Calculated properties

- gaseous WBr4⁺, doublet, cation of: tungsten tetrabromide: ωB97X-D3(BJ) W Hirshfeld charge 0.49 e, Hirshfeld charge on each Br atom 0.13 e, spin population (Hirshfeld) of the tungsten atom 0.72, Hirshfeld spin population on each Br atom 0.07
- gaseous WOBr4⁺, doublet, rearranged, cation of: tetrabromooxotungsten: ωB97X-D3(BJ) W Hirshfeld charge 0.62 e, O Hirshfeld charge -0.17 e, lowest Hirshfeld (stockholder) charge at any one bromine centre 0.11 e, most positive bromine Hirshfeld atomic charge 0.17 e, spin population (Hirshfeld) of the tungsten atom 0.01, spin population (Hirshfeld) of the oxygen atom 0.00
- gaseous WCl5(NHMe2)⁺, singlet, cation of: pentachloro(dimethylamine)tungsten: ωB97X-D3(BJ) W Hirshfeld charge 0.62 e, lowest Hirshfeld (stockholder) charge at any one chlorine centre -0.02 e, most positive chlorine Hirshfeld atomic charge 0.07 e, Hirshfeld charge on the dimethylamine ligand 0.34 e
- gaseous WO2(NMe2)2, name: bis(dimethylamido)dioxotungsten: ωB97X-D3(BJ) W Hirshfeld charge 0.79 e, Hirshfeld charge on each O atom -0.38 e, Hirshfeld charge on each NMe2 ligand -0.02 e
- gaseous W(OH), name: hydroxotungsten: ωB97X-D3(BJ) (remark: a ground state's spin is unsure) W Hirshfeld charge 0.10 e, Hirshfeld charge on the hydroxyl group -0.10 e, spin population (Hirshfeld) of the tungsten atom 2.94, Hirshfeld spin density on the hydroxide ligand 0.05
- gaseous W(OH)2⁻, quartet, anion of: dihydroxotungsten: ωB97X-D3(BJ) W Hirshfeld charge -0.32 e, sum of the O and H Hirshfeld charges in each hydroxo ligand -0.34 e, spin population (Hirshfeld) of the tungsten atom 2.88, Hirshfeld spin population ρs of each hydroxo group 0.06
- gaseous W(C2H4)(CO)5, name: pentacarbonyl(ethylene)tungsten: ωB97X-D3(BJ) W Hirshfeld charge 0.04 e, Hirshfeld fragment charge q(C2H4) 0.03 e, minimum Hirshfeld fragment charge of one carbonyl ligand -0.04 e, maximum Hirshfeld ligand charge q_max(CO) 0.00 e
- gaseous W(CO)4(OH2)⁻, doublet, anion of: aquatetracarbonyltungsten: ωB97X-D3(BJ) W Hirshfeld charge -0.06 e, minimum Hirshfeld fragment charge of one carbonyl ligand -0.31 e, maximum Hirshfeld ligand charge q_max(CO) -0.26 e, Hirshfeld charge on the aqua ligand 0.17 e, spin population (Hirshfeld) of the tungsten atom 0.40, lowest net spin Nα − Nβ on one CO ligand (Hirshfeld partitioning) -0.04
- gaseous WO2F, name: fluorodioxotungsten: ωB97X-D3(BJ) W Hirshfeld charge 0.88 e, Hirshfeld charge on each O atom -0.33 e, F Hirshfeld charge -0.21 e, spin population (Hirshfeld) of the tungsten atom 0.99, Hirshfeld spin population on each O atom 0.00, spin population (Hirshfeld) of the fluorine atom 0.01
- gaseous W(CO)2(N2), name: dicarbonyl(dinitrogen)tungsten: ωB97X-D3(BJ) W Hirshfeld charge 0.41 e, Hirshfeld charge on each CO ligand -0.18 e, Hirshfeld charge on the dinitrogen ligand -0.05 e
- gaseous W(OMe)4⁻, doublet, anion of: tetramethoxotungsten: ωB97X-D3(BJ) W Hirshfeld charge 0.28 e, least positive Hirshfeld partial charge on a methoxide ligand -0.36 e, highest net Hirshfeld charge of any OCH3 ligand -0.27 e, spin population (Hirshfeld) of the tungsten atom 0.84, lowest Hirshfeld spin population on any one OMe ligand 0.01, maximum Hirshfeld spin on an individual OCH₃ fragment 0.07
- gaseous WO2Br, name: bromodioxotungsten: ωB97X-D3(BJ) W Hirshfeld charge 0.74 e, Hirshfeld charge on each O atom -0.32 e, Br Hirshfeld charge -0.09 e, spin population (Hirshfeld) of the tungsten atom 0.97, Hirshfeld spin population on each O atom 0.01, spin population (Hirshfeld) of the bromine atom 0.01
- gaseous WCp2⁻, doublet, anion of: bis(cyclopentadienyl)tungsten: ωB97X-D3(BJ) W Hirshfeld charge 0.03 e, Hirshfeld (stockholder) charge per cyclopentadienyl fragment -0.52 e, spin population (Hirshfeld) of the tungsten atom 0.70, Hirshfeld spin population on each cyclopentadienyl ligand 0.15
- gaseous WFCl2⁻, quintet, anion of: dichlorofluorotungsten: ωB97X-D3(BJ) (remark: a ground state's spin is unsure) W Hirshfeld charge 0.13 e, F Hirshfeld charge -0.35 e, lowest Hirshfeld (stockholder) charge at any one chlorine centre -0.41 e, most positive chlorine Hirshfeld atomic charge -0.37 e, spin population (Hirshfeld) of the tungsten atom 3.57, spin population (Hirshfeld) of the fluorine atom 0.13
- gaseous WF6⁻, doublet, anion of: tungsten hexafluoride: ωB97X-D3(BJ) W Hirshfeld charge 0.68 e, lowest Hirshfeld (stockholder) charge at any one fluorine centre -0.29 e, most positive fluorine Hirshfeld atomic charge -0.27 e, spin population (Hirshfeld) of the tungsten atom 0.78, lowest integrated spin density on a single F atom (Hirshfeld partitioning) 0.03, max. Hirshfeld spin on any one F atom 0.05
- gaseous WO2(NH2)⁻, singlet, anion of: amidodioxotungsten: ωB97X-D3(BJ) W Hirshfeld charge 0.17 e, Hirshfeld charge on each O atom -0.49 e, Hirshfeld partial charge on the amido ligand -0.18 e